DFT results

Q: What does r2SCAN ΔSCF give for the nearest metal to an H on metal at an O vacancy holding one H (charge -1; with two electrons trapped on metals) in amorphous In-Ga-Zn oxide (In:Ga:Zn = 4:2:3) (remark: not checked against measurements; a learned potential made the glass; without the cell's charged background, about 0.2 eV higher per unit of positive charge; most sites may ionize in a larger cell; some sites include a lasting rearrangement of the glass; most sites are probably less stable than at charge +1)?
A: The In 3d ⟨ΔEb⟩ over 5 In sites (zero at the mean In binding energy of the film without defects) is 0.14 eV, the In 3d BE shift vs. the defect-free film's In mean (lowest of 5 In sites) is -0.28 eV and the ΔBE(In 3d) relative to the In mean in the defect-free film (max of 5 In sites) is 0.53 eV.

Q: What does r2SCAN + T-matrix and Boltzmann transport give for Pd at the C position in 3C-SiC (F-43m) (charge +2, no free-carrier scattering, 1e20 defects/cm³) (remark: this method missed its lab check on dopants that give free carriers; the defect's scattering is probably a little low; may not be converged in the phonon mesh)?
A: The lattice thermal conductivity κL at 300 K including only the force-constant perturbation of the defect is 264 W m⁻¹ K⁻¹.

Task: estimate the ωB97X-D3(BJ) result for the transition state of the gas-phase reaction Hf(CH3)2Cp2 + SiH(OSiH3)3 → Hf(Si(OSiH3)3)(CH3)Cp2 + CH4 (singlet path; second reactant: a molecular model of a hydride; surface modeled: silica).
Answer: r(Hf–C) for the bond being broken 2.48 Å, Mayer bond order for the Hf-C bond being cleaved 0.69, r(H–Si) for the bond being broken 1.73 Å, Mayer bond order for the H-Si bond being cleaved 0.38, Hf-Si distance (forming bond) 2.84 Å and Mayer bond order of the developing hafnium–silicon bond 0.51

Q: What does GGA-PBEsol give for the band of the Si-O stretch of OH bonded to Si (mixed with the bend of OH bonded to Si; one mode per cell) at the reacting site after the step Hf-O-H* + SiH3(NiPr2) → Hf-O-SiH3* + HNiPr2 (earlier: HfCl4 binds at O-H and loses Cl as HCl, then H2O replaces the grafted group's Cl with OH, releasing HCl (three times)) on α-cristobalite SiO2(101) with 4.9 single silanols per nm² (1.6 nm² cell) (remark: such values missed their lab check in r2SCAN+rVV10; the product may have lower forms)?
A: The harmonic wavenumber is 938 1/cm.

Q: What does transition-state theory on CCSD(T)//PBE0-D3(BJ) give for the gas-phase reaction Al(OMe)3 + H2S → Al(OMe)2(SH) + MeOH (remark: not checked against measurements; the saddle lies below the separated products; the reactants first form a complex; the barrier from the reactants' complex may be much higher)?
A: The log10 of the rate per molecule in s⁻¹ at a co-reactant partial pressure of 100 Pa and 200 °C is 3.9, the log10 of the rate per molecule in s⁻¹ at a co-reactant partial pressure of 100 Pa and 300 °C is 3.7 and the log10 of the rate per molecule in s⁻¹ at a co-reactant partial pressure of 100 Pa and 400 °C is 3.5.

Task: estimate the GGA-PBEsol result for an anatase cell of 8 TiO2 units with 1 Al and 1 Sb occupying Ti positions (lowest arrangement found, stress-free, space group P-42m, the ideal anatase cell's axes a ≤ b) (remark: not checked against measurements).
Answer: lattice parameter a 3.763 Å, cell parameter along the b axis 3.763 Å, c lattice parameter 9.671 Å and volume per formula unit 34.24 Å^3

Task: estimate the r2SCAN+rVV10 result for the (31-40)-plane 180° domain wall of wz-ZnO (an IDB* with a kink every 3½ cells, whose step moves those kinks) (remark: not checked against measurements; small changes of the gap are unreliable).
Answer: calculated band gap (of a single domain, on the supercell's k-mesh) 1.21 eV, calculated band gap (with the walls, on the supercell's k-mesh) 1.21 eV, E_VBM − E_VBM(single domain) 0.03 eV and conduction band offset relative to a single domain 0.03 eV

Q: What does r2SCAN+rVV10 give for O2 on clean Cu(111) (coverage 1.14 per nm², intact) (remark: this method missed its lab check)?
A: The energy of adsorption, negative when adsorption is favorable is -1.06 eV.

Q: What does transition-state theory on RPBE//r2SCAN+rVV10 give for the etch step (*N)2SiF2 + CH3F(g) → (*N)SiF3 + *N(CH3) (CH3F breaking the Si-N back bond; once the site has reacted with 1 HF) on non-crystalline Si3N4 with areal densities of 4.3 fluorine atoms/nm² and 4.3 NH groups/nm² (at the Si that starts bonded to F at 1.58, F at 1.58, N at 1.72 and N at 1.74 Å, whose 1.72 Å bond breaks, 1.16 nm² cell) (remark: r2SCAN+rVV10 missed its lab check on barriers; its edge-sharing tetrahedra may be unusually reactive; one patch of a glass that a learned potential made; one site of one small amorphous model; the surface is metastable, as it has a lower form)?
A: The log₁₀[r(1 Torr, 25 °C)/s⁻¹] for reaction from the gas phase (r per free site) is -48.3, the log₁₀[r(1 Torr, 250 °C)/s⁻¹] for reaction from the gas phase (r per free site) is -26.7 and the log₁₀[r(1 Torr, 600 °C)/s⁻¹] for reaction from the gas phase (r per free site) is -14.9.

Task: estimate the ωB97X-D3(BJ) result for gaseous IrF6⁻ (triplet, anion of: iridium hexafluoride).
Answer: ZPE correction 0.367 eV, lowest normal-mode frequency (harmonic) 189 1/cm and maximum harmonic wavenumber ν̃_max 685 1/cm

Q: What does scalar-relativistic LDA give for an isolated pair of neutral V and Ta atoms (lowest electronic state found, head-on collision, by centre-of-mass energy) (remark: not checked against measurements)?
A: The minimum approach distance at an energy of 300 eV is 0.829 Å, the minimum approach distance at an energy of 1000 eV is 0.621 Å and the minimum approach distance at an energy of 3000 eV is 0.4468 Å.

Q: What does PBEsol ΔSCF on r2SCAN+rVV10 geometries give for a Si atom (in Cl2HSi; bonded to H and 2 Cl, and to Ge of the surface) of reacted SiHCl3 (split into Cl2HSi (on Ge) and Cl (on Si)) on p(2×2) asymmetric-dimer phase of clean Si0.5Ge0.5(100) (coverage 0.82 per nm²) (remark: not checked against measurements; one random arrangement of the alloy; other products may be lower)?
A: The Si 2p3/2 core-electron binding energy shift (ΔCEBE) from Si attached to H and 3 Cl in gaseous SiHCl3 is -2.84 eV.

Q: What does ωB97X-D3(BJ) give for gaseous WOF4(AsH3)⁻ (doublet, anion of: (arsine)tetrafluorooxotungsten)?
A: The ZPE correction is 0.953 eV.

Task: estimate the r2SCAN+rVV10 result for the reaction O-H* + CoCp2 → O-Co(C5H5)* + CpH (CoCp2 = bis(cyclopentadienyl)cobalt) on Cu2O(100) with 5.6 bridging OH per nm² (a model of copper's native oxide) (1.43 nm² cell) (remark: not checked against measurements).
Answer: final-state energy with products adsorbed, relative to reactants at infinite separation -0.20 eV

Task: estimate the ωB97M-V on a saddle from the learned potential OrbMol-v2 result for MoO2I2 + NH3 → Mo(NH2O)(OH)I2 (addition, gas phase) (remark: not checked against measurements; DFT didn't confirm this saddle).
Answer: Eel(TS) − ΣE_el(isolated reactants) for the singlet path 348.1 kJ/mol

Q: What does r2SCAN-D4//ωB97X-D3(BJ) give for the gas-phase dissociative electron attachment e⁻ + SiMe2(OiPr) → SiMe(OiPr) + CH3⁻ (remark: not checked against measurements)?
A: The thermodynamic threshold energy at 0 K is 2.41 eV.

Task: estimate the r2SCAN+rVV10 result for the reaction Y-O + HF → Y-F + H-O of one molecule with one Y-O bond in amorphous Y2O3 network (at one 2.21 Å bond picked as typical, with the attacked Y bonded to 6 O, and the leaving O to 4 Y at angles of 94°, 106° and 132° to the bond) (remark: this method missed its lab check on reaction energies; a learned potential made the glass; other bonds change too; the search is unsure in glasses with a metal; the molecule falls apart with no barrier; the attacked bond doesn't fully break).
Answer: energy of reaction from the separated gas molecule and glass, negative when energetically favored -1.20 eV

Task: estimate the PBE0-D3(BJ)/SMD//B3LYP-D4 with no outer waters and a literature proton hydration energy result for the aqueous equilibrium [Ge(C6H6O7)(OH)2(H2O)] ⇌ [Ge(C6H5O7)(OH)2(H2O)]⁻ + H⁺ (ligand, in any protonation state: citrate) (remark: the same calculation in ωB97M-V/SMD missed its lab check; the method's mean absolute error on like measurements is 4.1 log units).
Answer: acid ionization constant (pK_a) at 25 °C -1.0

Q: What does r2SCAN+rVV10 give for one Al atom on a free-standing octahedral (1T) PtS2 monolayer missing one S atom from the upper face and a nearest S atom from the lower face (remark: not checked against measurements; the empty opening is metastable; a trap on the path costs more to leave; leaving the opening costs more)?
A: The activation energy for penetration of the sheet from the site where it lands is 0.58 eV.

Q: What does RPBE//rev-vdW-DF2 give for NiAl(100) slab with Al termination and an adsorbed layer of Al atoms (1.0 nm² cell) (remark: not checked against measurements; lies above a mixture of thinner and denser layers in rev-vdW-DF2)?
A: The average formation energy per adsorbed species at 10.0 per square nanometre, referred to solid aluminum is -0.16 eV.

Q: What does r2SCAN+rVV10 give for an I atom (bonded to Si, and to Ru of the surface; one of 2 alike) of intact adsorbed SiH2I2 on bare (110) face of RuAl (coverage 1.00 per nm²) (remark: at best metastable, as a reacted form is lower)?
A: The I–Si bond length is 2.48 Å, the I–Ru bond length to the surface is 2.70 Å and the height z (z = 0 at the top heavy atom of the adsorbate-free surface) is 2.8 Å.

Q: What does HSE give for diffusion of interstitial S in β-Ga2O3 (path: the lowest for long-range travel along one line, charge 0) (remark: a rival form or path lies close; not checked against measurements)?
A: The lowest eigenvalue of the saddle-point elastic dipole tensor relative to the orientation-averaged ground state (positive for lattice expansion) is -10.4 eV, the middle eigenvalue of ΔP = P_saddle − ⟨P_ground state⟩, with ⟨ ⟩ the average over orientations (positive for lattice expansion) is -4.4 eV and the largest principal value of the saddle-point elastic dipole tensor relative to the orientationally averaged ground-state dipole tensor (positive for lattice expansion) is 3.6 eV.

Q: What does r²SCAN give for a substitutional Sb atom in diamond-cubic Ge (Fd-3m) (in its lowest form at each charge)?
A: The triply degenerate eigenvalue of the elastic dipole tensor (q = +1, EF = Ev, > 0 for dilatation of the crystal) is 5.9 eV.

Task: estimate the LDA on r2SCAN geometries result for 1/2[110](001) slip in InP (F-43m) (between atomic planes 1.48 Å apart) (remark: not checked against measurements).
Answer: unstable stacking-fault energy, relaxed only along the normal 1761 mJ/m²